Relaxed structures from a DFT study of interstitial Li at the As core of the 90° Shockley partial in BAs (F-43m)

They can include metastable forms and reference structures, such as a clean host or a free molecule. Learned potentials proposed many of the starting structures, and made any amorphous part.

The defect in the dipole's cell (As288B288Li, charge +1), relaxed in r2SCAN:
577
Lattice="16.5858 -16.6472 0.0114 18.557 16.6472 -0.0169 0 0 13.5337" pbc="T T T"
As 17.333 -14.204 0.023
B 19.244 -13.495 0.023
As 13.293 -11.438 0.016
As 19.156 -11.424 0.016
B 15.245 -10.736 0.017
B 21.073 -10.705 0.011
As 9.284 -8.672 0.016
As 15.207 -8.654 0.013
As 21.042 -8.652 0.008
B 17.165 -7.966 0.013
As 17.18 -5.891 0.012
As 22.988 -5.92 0.004
B 24.935 -5.266 0.02
B 7.257 -5.169 0.009
B 13.266 -5.175 0.008
B 19.143 -5.205 0.009
As 24.968 -3.215 0.032
As 7.191 -3.077 0.002
As 13.342 -3.088 0.009
As 19.219 -3.132 0.009
B 21.191 -2.455 0.002
B 3.216 -2.429 0.024
B 15.356 -2.415 0.009
As 15.569 -0.341 0.023
B 0.989 0.355 0.032
B 17.554 0.352 0.005
As 17.784 2.424 0.009
As 30.012 2.378 0.018
As 6.492 2.487 0.005
As 12.061 2.552 0.024
B 19.772 3.122 0.006
B 25.827 3.064 0.036
B 31.95 3.132 0.01
B 13.998 3.176 0.009
As 14.074 5.226 0.009
As 19.881 5.197 0.006
As 25.846 5.16 0.014
B 16.016 5.902 0.006
B 21.864 5.881 0.008
B 27.846 5.852 0.004
As 10.251 7.974 -0.006
As 16.051 7.962 0.006
As 21.901 7.967 0.006
B 12.191 8.632 0.015
B 17.991 8.66 0.003
B 23.872 8.657 0.01
As 12.186 10.67 0.032
As 17.976 10.731 0.001
As 23.858 10.754 0.003
B 14.107 11.368 -0.003
B 19.913 11.433 0.001
As 19.839 13.509 0.001
B 15.947 14.177 -0.006
B 26.918 -2.615 0.11
As 2.991 -0.339 0.064
B 6.743 0.393 0.077
B 11.603 0.569 0.297
As 27.292 -0.647 0.439
B 9.951 0.563 0.992
As 9.326 2.539 1.525
B 10.282 -5.123 1.649
As 10.304 -3.006 1.589
As 29.545 -0.564 1.564
B 7.364 5.965 1.643
As 14.416 -14.213 1.712
B 16.341 -13.499 1.714
As 16.242 -11.427 1.708
As 22.042 -11.399 1.693
B 12.264 -10.779 1.706
B 18.177 -10.731 1.706
As 12.24 -8.668 1.699
As 18.14 -8.66 1.703
As 23.933 -8.652 1.679
B 8.291 -7.961 1.709
B 14.216 -7.968 1.706
B 20.081 -7.964 1.701
B 25.876 -8.008 1.696
As 25.875 -5.98 1.707
As 14.231 -5.874 1.706
As 20.095 -5.901 1.701
As 8.291 -5.835 1.696
B 16.214 -5.195 1.705
B 22.045 -5.223 1.697
As 22.107 -3.157 1.699
As 4.245 -3.102 1.717
As 16.292 -3.115 1.708
B 29.715 -2.593 1.702
B 24.061 -2.505 1.713
B 6.2 -2.365 1.729
B 12.387 -2.354 1.682
B 18.282 -2.428 1.701
As 18.471 -0.354 1.694
As 24.218 -0.424 1.693
B 20.47 0.345 1.675
B 33.238 0.348 1.686
B 14.693 0.365 1.726
As 14.895 2.44 1.703
As 20.723 2.415 1.695
As 3.643 2.454 1.707
B 28.892 2.992 1.702
B 16.857 3.126 1.702
B 22.751 3.092 1.716
B 5.519 3.193 1.688
B 11.176 3.304 1.685
As 28.833 5.127 1.695
As 16.96 5.198 1.698
As 22.848 5.181 1.7
As 11.203 5.307 1.693
B 24.853 5.84 1.72
B 13.14 5.933 1.699
B 18.921 5.893 1.698
As 13.159 7.968 1.706
As 18.962 7.969 1.696
As 24.875 7.961 1.703
B 15.089 8.654 1.698
B 20.92 8.665 1.696
As 15.075 10.708 1.699
As 20.909 10.748 1.695
B 16.994 11.417 1.693
B 22.863 11.458 1.695
As 16.924 13.484 1.688
B 18.833 14.199 1.691
As 18.623 16.291 1.698
B 27.81 -5.333 1.758
As 27.81 -3.31 1.807
As 12.727 -0.284 1.768
B 3.965 0.376 1.768
As 26.754 2.324 1.783
As 6.034 -0.267 1.867
B 26.21 0.263 1.939
As 9.845 -0.238 3.027
B 8.349 3.275 3.248
B 9.406 -2.299 3.29
As 32.292 -0.386 3.346
B 30.249 0.316 3.33
As 8.331 5.297 3.313
As 17.337 -14.203 3.405
B 19.246 -13.491 3.407
As 13.287 -11.446 3.397
As 19.155 -11.426 3.398
B 15.242 -10.742 3.397
B 21.074 -10.722 3.391
As 9.281 -8.679 3.398
As 15.206 -8.66 3.395
As 21.039 -8.666 3.39
B 11.252 -7.952 3.386
B 17.165 -7.97 3.394
B 22.971 -7.984 3.377
As 17.181 -5.894 3.394
As 22.972 -5.945 3.387
As 11.258 -5.833 3.369
B 24.914 -5.321 3.392
B 13.254 -5.16 3.398
B 19.143 -5.205 3.392
B 7.309 -5.109 3.397
As 24.929 -3.303 3.4
As 30.649 -3.216 3.415
As 13.309 -3.064 3.407
As 19.22 -3.133 3.39
As 7.298 -2.972 3.392
B 3.198 -2.433 3.401
B 15.34 -2.408 3.405
B 21.185 -2.447 3.387
As 21.344 -0.371 3.373
As 2.974 -0.341 3.416
As 15.55 -0.335 3.44
B 23.298 0.311 3.353
B 0.998 0.357 3.392
B 11.788 0.395 3.442
B 17.559 0.353 3.411
As 17.789 2.425 3.395
As 23.708 2.367 3.417
As 29.974 2.388 3.38
As 12.024 2.48 3.372
As 6.469 2.556 3.394
B 13.972 3.141 3.392
B 19.778 3.12 3.391
B 31.934 3.121 3.378
As 25.842 5.131 3.432
As 14.061 5.206 3.39
As 19.887 5.198 3.388
B 27.841 5.841 3.395
B 16.009 5.89 3.389
B 21.871 5.885 3.391
B 10.25 5.966 3.377
As 10.252 7.99 3.389
As 16.046 7.953 3.388
As 21.911 7.977 3.387
B 12.195 8.632 3.403
B 17.987 8.655 3.388
B 23.887 8.676 3.39
As 12.192 10.662 3.426
As 17.972 10.726 3.385
As 23.886 10.788 3.384
B 14.105 11.377 3.399
B 19.908 11.428 3.384
As 19.83 13.502 3.381
B 15.945 14.178 3.379
B 26.828 -2.6 3.506
B 25.806 3.009 3.479
B 6.924 0.561 3.694
As 26.513 -0.599 3.814
B 8.569 0.555 4.402
As 24.221 -0.566 4.934
As 9.187 2.52 4.926
As 10.292 -3.006 5.04
B 7.372 5.953 5.03
As 14.398 -14.216 5.09
B 16.331 -13.506 5.095
As 16.236 -11.432 5.092
As 22.039 -11.39 5.091
B 12.284 -10.747 5.088
B 18.173 -10.736 5.09
As 12.254 -8.652 5.078
As 18.135 -8.665 5.087
As 23.937 -8.654 5.066
B 8.289 -7.965 5.09
B 14.224 -7.959 5.085
B 20.076 -7.973 5.082
B 25.873 -7.989 5.088
As 25.874 -5.959 5.098
As 14.239 -5.873 5.083
As 20.086 -5.913 5.083
As 8.29 -5.843 5.085
B 27.809 -5.309 5.125
B 16.22 -5.194 5.085
B 22.031 -5.244 5.077
B 10.276 -5.125 5.066
As 22.079 -3.195 5.079
As 4.224 -3.121 5.085
As 16.304 -3.118 5.086
B 24.02 -2.579 5.075
B 29.663 -2.508 5.089
B 6.159 -2.369 5.082
B 18.292 -2.426 5.083
B 12.338 -2.348 5.12
As 18.489 -0.352 5.092
As 29.485 -0.414 5.06
B 20.469 0.349 5.073
B 33.226 0.348 5.051
B 3.846 0.372 5.12
B 14.575 0.371 5.146
As 14.88 2.439 5.092
As 20.724 2.419 5.084
As 3.639 2.46 5.088
B 16.852 3.122 5.084
B 22.742 3.102 5.086
B 28.956 3.09 5.095
B 5.523 3.213 5.091
B 11.126 3.175 5.059
As 11.174 5.233 5.064
As 16.958 5.196 5.082
As 22.844 5.185 5.084
As 28.881 5.178 5.083
B 13.119 5.897 5.082
B 18.921 5.889 5.08
B 24.842 5.859 5.099
As 13.147 7.946 5.09
As 18.961 7.965 5.078
As 24.871 7.968 5.085
B 15.084 8.635 5.081
B 20.919 8.658 5.079
As 15.076 10.689 5.081
As 20.905 10.74 5.075
B 16.993 11.415 5.076
B 22.856 11.444 5.075
As 16.927 13.488 5.073
B 18.839 14.2 5.073
As 18.635 16.291 5.061
As 27.8 -3.278 5.161
As 5.799 -0.287 5.173
As 12.495 -0.26 5.241
As 26.988 2.349 5.162
B 27.533 0.309 5.321
As 8.675 -0.267 6.405
B 9.136 -2.329 6.664
As 21.424 -0.38 6.73
B 23.477 0.309 6.701
B 30.416 0.306 6.72
As 23.749 2.375 6.745
B 8.346 3.255 6.66
As 8.322 5.281 6.717
As 17.332 -14.204 6.789
B 19.244 -13.495 6.789
As 13.29 -11.44 6.782
As 19.156 -11.424 6.783
B 15.243 -10.736 6.784
B 21.073 -10.704 6.778
As 9.283 -8.676 6.782
As 15.206 -8.655 6.78
As 21.042 -8.651 6.775
B 11.257 -7.962 6.768
B 17.164 -7.966 6.779
B 22.979 -7.966 6.76
As 11.272 -5.854 6.75
As 17.18 -5.89 6.779
As 22.987 -5.918 6.771
B 24.933 -5.262 6.787
B 7.257 -5.169 6.776
B 13.265 -5.175 6.775
B 19.144 -5.204 6.776
As 24.965 -3.211 6.798
As 30.645 -3.227 6.764
As 7.191 -3.077 6.769
As 13.342 -3.088 6.776
As 19.223 -3.13 6.776
B 3.216 -2.429 6.79
B 15.356 -2.415 6.776
B 21.195 -2.449 6.768
As 32.359 -0.377 6.75
As 2.991 -0.338 6.831
As 15.57 -0.341 6.79
B 0.989 0.356 6.8
B 6.743 0.393 6.844
B 17.555 0.352 6.771
As 17.787 2.424 6.776
As 30.001 2.378 6.782
As 6.492 2.487 6.772
As 12.061 2.552 6.791
B 25.819 3.018 6.796
B 19.776 3.12 6.772
B 31.942 3.13 6.777
B 13.997 3.176 6.776
As 25.847 5.137 6.78
As 14.074 5.225 6.776
As 19.884 5.195 6.773
B 27.84 5.848 6.77
B 10.249 5.945 6.752
B 16.016 5.903 6.773
B 21.866 5.879 6.775
As 10.251 7.975 6.761
As 16.051 7.962 6.774
As 21.903 7.965 6.772
B 12.19 8.634 6.782
B 17.991 8.66 6.77
B 23.872 8.657 6.775
As 12.184 10.673 6.799
As 17.976 10.731 6.769
As 23.859 10.754 6.769
B 14.105 11.372 6.764
B 19.913 11.433 6.768
As 19.839 13.509 6.768
B 15.943 14.179 6.761
B 26.906 -2.584 6.875
B 11.603 0.569 7.064
As 27.214 -0.589 7.172
B 9.95 0.563 7.758
As 29.492 -0.557 8.313
As 9.326 2.539 8.292
As 23.932 -8.652 8.445
B 10.282 -5.123 8.415
As 10.304 -3.006 8.356
B 12.387 -2.354 8.449
As 24.236 -0.408 8.447
B 20.476 0.344 8.432
B 7.364 5.965 8.409
As 14.414 -14.213 8.476
B 16.339 -13.499 8.48
As 16.241 -11.427 8.474
As 22.042 -11.398 8.459
B 12.26 -10.78 8.473
B 18.177 -10.731 8.473
As 12.239 -8.669 8.465
As 18.14 -8.66 8.47
B 8.291 -7.961 8.474
B 14.215 -7.968 8.473
B 20.081 -7.963 8.468
B 25.875 -8.006 8.463
As 25.874 -5.978 8.472
As 14.231 -5.874 8.473
As 20.096 -5.9 8.467
As 8.291 -5.836 8.463
B 27.805 -5.324 8.522
B 16.214 -5.195 8.472
B 22.046 -5.22 8.464
As 22.111 -3.154 8.464
As 4.245 -3.102 8.484
As 16.293 -3.115 8.475
B 29.703 -2.583 8.465
B 24.063 -2.491 8.482
B 6.2 -2.365 8.496
B 18.284 -2.427 8.467
As 18.475 -0.354 8.457
As 12.727 -0.284 8.534
B 33.234 0.349 8.451
B 3.965 0.376 8.535
B 14.693 0.365 8.492
As 26.739 2.316 8.533
As 14.895 2.44 8.469
As 20.736 2.413 8.455
As 3.643 2.454 8.474
B 28.875 2.987 8.469
B 16.856 3.126 8.467
B 22.772 3.081 8.455
B 5.519 3.193 8.454
B 11.176 3.304 8.451
As 28.831 5.124 8.46
As 16.96 5.198 8.464
As 22.853 5.172 8.461
As 11.203 5.307 8.46
B 24.855 5.84 8.478
B 13.14 5.933 8.465
B 18.921 5.893 8.463
As 13.158 7.968 8.472
As 18.962 7.969 8.462
As 24.876 7.96 8.467
B 15.088 8.655 8.465
B 20.92 8.665 8.461
As 15.074 10.709 8.465
As 20.909 10.748 8.461
B 16.994 11.418 8.46
B 22.863 11.458 8.462
As 16.922 13.485 8.454
B 18.831 14.2 8.457
As 18.62 16.291 8.464
As 27.802 -3.298 8.563
As 6.034 -0.267 8.634
B 26.194 0.287 8.696
As 9.845 -0.238 9.794
B 8.349 3.276 10.015
B 22.971 -7.983 10.144
As 11.258 -5.832 10.135
B 9.406 -2.299 10.056
As 21.34 -0.37 10.135
As 32.285 -0.385 10.11
B 23.292 0.312 10.102
B 30.242 0.311 10.082
As 29.977 2.385 10.137
As 12.024 2.48 10.139
B 19.778 3.119 10.147
B 31.935 3.121 10.143
As 8.331 5.297 10.08
B 21.871 5.886 10.148
B 10.25 5.967 10.144
As 23.886 10.788 10.15
As 19.83 13.502 10.147
B 15.942 14.179 10.144
As 17.337 -14.203 10.171
B 19.246 -13.491 10.173
As 13.287 -11.446 10.162
As 19.155 -11.426 10.165
B 15.242 -10.742 10.164
B 21.074 -10.722 10.158
As 9.281 -8.678 10.164
As 15.206 -8.66 10.162
As 21.039 -8.666 10.157
B 11.253 -7.951 10.152
B 17.165 -7.97 10.161
As 17.181 -5.894 10.16
As 22.972 -5.945 10.153
B 24.914 -5.32 10.159
B 13.254 -5.159 10.165
B 19.143 -5.204 10.158
B 7.309 -5.108 10.164
As 24.929 -3.302 10.163
As 30.645 -3.212 10.174
As 13.309 -3.064 10.173
As 19.221 -3.133 10.156
As 7.298 -2.972 10.159
B 3.198 -2.433 10.167
B 15.34 -2.408 10.171
B 21.185 -2.446 10.152
As 2.973 -0.341 10.182
As 15.55 -0.335 10.206
B 0.997 0.357 10.157
B 11.788 0.395 10.209
B 17.559 0.353 10.174
As 17.789 2.425 10.157
As 23.706 2.369 10.177
As 6.469 2.556 10.161
B 25.805 3.022 10.224
B 13.973 3.141 10.158
As 25.841 5.139 10.194
As 14.061 5.206 10.156
As 19.887 5.198 10.151
B 27.841 5.842 10.159
B 16.009 5.89 10.155
As 10.251 7.99 10.155
As 16.046 7.954 10.154
As 21.91 7.977 10.15
B 12.195 8.633 10.168
B 17.987 8.655 10.154
B 23.887 8.677 10.154
As 12.191 10.664 10.187
As 17.972 10.726 10.151
B 14.103 11.381 10.163
B 19.908 11.428 10.151
B 26.829 -2.601 10.273
B 6.924 0.561 10.46
As 26.535 -0.599 10.556
B 8.569 0.555 11.168
As 24.197 -0.58 11.676
As 9.188 2.52 11.693
As 12.256 -8.651 11.845
As 23.937 -8.655 11.832
B 20.076 -7.974 11.849
As 14.239 -5.872 11.85
As 20.086 -5.914 11.85
B 22.031 -5.245 11.845
B 10.276 -5.125 11.833
As 22.076 -3.197 11.845
As 10.292 -3.005 11.807
B 24.021 -2.588 11.845
B 6.159 -2.369 11.849
B 18.291 -2.427 11.849
As 29.496 -0.416 11.825
B 33.227 0.348 11.812
B 20.462 0.35 11.833
As 20.711 2.422 11.844
B 16.853 3.122 11.849
B 22.721 3.114 11.831
B 11.126 3.175 11.826
As 11.174 5.233 11.83
As 16.958 5.196 11.848
As 22.837 5.194 11.845
As 28.886 5.183 11.848
B 13.119 5.898 11.848
B 18.922 5.889 11.845
B 7.372 5.953 11.797
As 18.961 7.965 11.844
B 15.084 8.636 11.846
B 20.919 8.658 11.844
As 15.075 10.69 11.845
As 20.905 10.74 11.841
B 16.993 11.415 11.842
B 22.856 11.444 11.841
As 16.927 13.487 11.837
B 18.839 14.2 11.839
As 18.636 16.291 11.827
As 14.401 -14.216 11.855
B 16.333 -13.506 11.861
As 16.237 -11.432 11.858
As 22.039 -11.39 11.858
B 12.289 -10.745 11.854
B 18.173 -10.736 11.857
As 18.135 -8.665 11.854
B 8.289 -7.965 11.856
B 14.225 -7.959 11.852
B 25.874 -7.99 11.855
As 25.875 -5.961 11.863
As 8.29 -5.842 11.852
B 27.811 -5.315 11.889
B 16.22 -5.194 11.852
As 27.805 -3.286 11.922
As 4.224 -3.121 11.851
As 16.303 -3.118 11.853
B 29.666 -2.512 11.856
B 12.338 -2.348 11.887
As 18.484 -0.353 11.857
As 5.799 -0.287 11.939
B 3.846 0.372 11.887
B 14.576 0.371 11.912
As 14.88 2.439 11.858
As 27.011 2.384 11.895
As 3.639 2.46 11.855
B 28.986 3.096 11.862
B 5.523 3.213 11.858
B 24.839 5.864 11.86
As 13.147 7.947 11.855
As 24.87 7.972 11.851
As 12.495 -0.26 12.008
B 27.547 0.295 12.086
As 8.675 -0.267 13.172
Li 25.568 0.879 13.29
B 9.136 -2.329 13.431
B 8.346 3.255 13.427
B 11.259 -7.961 13.535
B 22.979 -7.967 13.527
As 11.273 -5.853 13.517
As 30.65 -3.231 13.53
As 21.394 -0.383 13.498
As 32.37 -0.378 13.516
B 23.412 0.303 13.48
B 30.427 0.306 13.486
As 23.676 2.417 13.518
As 8.322 5.281 13.484
B 10.249 5.944 13.519
